Simulation summary

TiN(100) (bare) versus OH-terminated a-SiO$_2$ at 4.1 per nm², initial uptake of MoOCl4 after the inhibitor acetylacetone (enol) (100 Pa; a layer with a one-molecule gap in each cell wherever it stays), P$_{prec}$ = 10 Pa by transition-state theory on rev-vdW-DF2//r2SCAN+rVV10 (no better than guessing on published processes) (remark: this method missed its lab check on sticking probabilities; first steps on ideal surfaces, not a film's selectivity; one patch of a glass that a learned potential made; the limits are for a further step that takes 1 s or no time; the slab has a lower form; this approach missed its lab check on selectivity; uptake on TiN(100) may be too high) -> lower bound on log₁₀(r_TiN(100)/r_SiO$_2$) at 400 °C 1.0, lower bound on log₁₀(r_TiN(100)/r_SiO$_2$) at 550 °C -1.6, upper estimate of the log10 relative uptake rate, TiN (100) versus SiO$_2$, at 400 °C 2.9, upper estimate of the log10 relative uptake rate, TiN (100) versus SiO$_2$, at 550 °C 3.2